DFT results

compound  symmetry  case  functional  remark  principal ²⁷Al hyperfine value (smallest in size) [MHz]  principal ²⁷Al hyperfine value (middle in size) [MHz]  principal ²⁷Al hyperfine value (largest in size) [MHz]
alpha-aluminum(III) oxide  R-3c, No. 167  Mo_Al, charge +2, spin 1/2, about C1 symmetry, nucleus: Al with 6 O at 1.84 to 1.96 Å, 3.32 Å from the atom with the most spin  HSE06  the isotropic part lacks core polarization  13.8  14.1  18.7